Calculations on InKBr$_{3}$ in P-3 with hybrid DFT (HSE06) yield an electronic contribution to the dielectric constant of 3.37, a RI of 1.84, a birefringence Δn of 0.082, a normal-incidence reflectance below the band gap of 0.087 and an electronic part of the polarisability (α$_{el}$) of 17.6 Å³ per formula unit.
Calculations on Al$_{2}$ZnTe$_{2}$Se$_{2}$ in C2 (calculated at 300 K) with r2SCAN+rVV10 yield a 50% quantile of the κ$_{L}$-weighted phonon frequency distribution of 39 cm^-1 and a 90% quantile of the κ$_{L}$-weighted phonon frequency distribution of 78 cm^-1.
Calculations on Ba$_{2}$Si$_{5}$N$_{8}$ in Pmn2$_{1}$ (calculated at 600 K) with DFT (r2SCAN) yield a lattice contribution to the thermal conductivity along a within one grain of size 100 nm of 4.3 W/(m K), a single-grain lattice thermal conductivity κ$_{l}$ (b axis, 100 nm grain) of 3.1 W/(m K) and a phonon thermal conductivity in the c direction inside one 100 nm grain of 3.8 W/(m K).
Calculations on valence-band holes in Ca$_{4}$Se$_{3}$S in P4/mmm with r2SCAN with spin–orbit coupling yield an absolute Seebeck coefficient S(T = 900 K) at doping level N = 1e+18 cm⁻³ of 638 μV/K, an absolute Seebeck coefficient S(T = 900 K) at doping level N = 1e+19 cm⁻³ of 440 μV/K, an absolute Seebeck coefficient S(T = 900 K) at doping level N = 1e+20 cm⁻³ of 248 μV/K and an absolute Seebeck coefficient S(T = 900 K) at doping level N = 1e+21 cm⁻³ of 99 μV/K.
Calculations on Cs4FeO3 in P-1 with r2SCAN+U+rVV10 yield a specific heat at constant volume at 298 K of 0.289 J/g·K.
Calculations on conduction electrons in Pd$_{3}$S in Cmcm with HSE06 with spin–orbit coupling yield a max. power factor/τ (T = 300 K) of 2.5 ×10¹⁰ W/(m K² s), a max. power factor/τ (T = 600 K) of 4.3 ×10¹⁰ W/(m K² s) and a max. power factor/τ (T = 900 K) of 4.0 ×10¹⁰ W/(m K² s).
Calculations on InBi$_{3}$Se$_{6}$ in R3m with r2SCAN with spin–orbit coupling (remark: The undoped crystal's own electrons and holes change the coefficient by 10 μV/K or more up to 10¹⁸ per cm³ at 300 K, up to 10¹⁹ at 600 K and up to 10²⁰ at 900 K, and the second set's often at heavier doping and lower temperature too. Those values, of which some even have their sign reversed, hang on the gap, and on giving electrons and holes the same relaxation time. r2SCAN usually makes a gap too narrow. HSE06 gives these bands a gap of 0.30 eV) yield an intrinsic σ/τ along the a axis at room temperature of 0.019 ×10¹⁸ per Ω m s, an intrinsic σ/τ along the a axis at 600 K of 0.38 ×10¹⁸ per Ω m s, an intrinsic σ/τ along the a axis at 900 K of 1.4 ×10¹⁸ per Ω m s, a relaxation-time-normalized electrical conductivity of the undoped crystal parallel to the c axis at room temperature of 0.010 ×10¹⁸ per Ω m s, a relaxation-time-normalized electrical conductivity of the undoped crystal parallel to the c axis at 600 K of 0.10 ×10¹⁸ per Ω m s and a relaxation-time-normalized electrical conductivity of the undoped crystal parallel to the c axis at 900 K of 0.22 ×10¹⁸ per Ω m s.
With DFT (r2SCAN), we obtain for 211 MAX phase AlTi$_{2}$C (calculated at 600 K) (remark: metallic, and in good metals electrons carry most of the heat; by r2SCAN, their part is 65 W/(m K) at 300 K; the lattice part leaves out scattering by electrons, so may be too high) a lattice thermal conductivity of 13 W/(m K), a κ$_{L}$ (isotopically pure) of 13 W/(m K), a lattice contribution to the thermal conductivity with 100 nm grains of 9.6 W/(m K), a lattice thermal diffusivity of 4.6 mm²/s, an isochoric heat capacity per unit volume of 2.78 MJ/(m³ K) and a heat-capacity-weighted phonon–phonon linewidth in per cent of frequency of 1.1.
With r2SCAN and r2SCAN+rVV10, we obtain for AgTbTe$_{2}$ in P-42$_{1}$m (remark: signs depend on the cell's orientation) an ionic Pockels tensor component r$_{41}$^ion of 1.03 pm/V and an ionic Pockels tensor component r$_{63}$^ion of 0.23 pm/V.
Calculations on MnLiF$_{4}$ in P2$_{1}$/c with r2SCAN+U yield a vibrational free energy F$_{vib}$ at T = 50 K of 56 meV/atom, a vibrational free energy F$_{vib}$ at T = 100 K of 54 meV/atom, a vibrational free energy F$_{vib}$ at T = 200 K of 44 meV/atom, a vibrational free energy F$_{vib}$ at T = 298 K of 26 meV/atom, a vibrational free energy F$_{vib}$ at T = 600 K of -69 meV/atom and a vibrational free energy F$_{vib}$ at T = 1000 K of -251 meV/atom.
With r2SCAN+U and HSE06, we obtain for Zn3MnFe8O16 in P-4m2 a maximum thickness-shear electromechanical coupling coefficient k² of 0.1 %, a maximum clamped-film piezoelectric constant e$_{31}$,f of 0.10 C/m2 and a maximum thin-film energy harvesting figure of merit of 0.07 GPa.
With HSE06 with spin–orbit coupling, we obtain for valence-band holes in filled skutterudite Fe$_{4}$ThP$_{12}$ an absolute Seebeck coefficient S(T = 600 K) at doping level N = 1e+18 cm⁻³ of 418 μV/K, an absolute Seebeck coefficient S(T = 600 K) at doping level N = 1e+19 cm⁻³ of 228 μV/K and an absolute Seebeck coefficient S(T = 600 K) at doping level N = 1e+20 cm⁻³ of 83 μV/K.
With DFT (r2SCAN), we obtain for BeGeP$_{2}$ in I-42d (remark: signs depend on the cell's orientation) a piezoelectric constant d14 of -1.7 pC/N and a piezoelectric constant d36 of -1.5 pC/N.
With DFT (r2SCAN), we obtain for gadolinium pyrosilicate (Gd$_{2}$Si$_{2}$O$_{7}$) in C2/m (calculated at 300 K) a lattice contribution to the thermal conductivity along a within one grain of size 100 nm of 5.8 W/(m K), a single-grain lattice thermal conductivity κ$_{l}$ (b axis, 100 nm grain) of 2.8 W/(m K) and a phonon thermal conductivity in the c direction inside one 100 nm grain of 4.0 W/(m K).
With HSE06 with spin–orbit coupling, we obtain for valence-band holes in Zn$_{2}$MgN$_{2}$ in P-3m1 an absolute Seebeck coefficient S(T = 600 K) at doping level N = 1e+18 cm⁻³ of 674 μV/K, an absolute Seebeck coefficient S(T = 600 K) at doping level N = 1e+19 cm⁻³ of 476 μV/K, an absolute Seebeck coefficient S(T = 600 K) at doping level N = 1e+20 cm⁻³ of 282 μV/K and an absolute Seebeck coefficient S(T = 600 K) at doping level N = 1e+21 cm⁻³ of 123 μV/K.
Calculations on Na$_{2}$B$_{2}$O$_{4}$(OH)$_{4}$·6H$_{2}$O in P-1 with r2SCAN+rVV10 and r2SCAN yield an electron Fröhlich coupling constant of 6.75, a Fröhlich electron-phonon coupling parameter for holes of 16.6 and an effective LO phonon energy ħω_LO of 54 meV.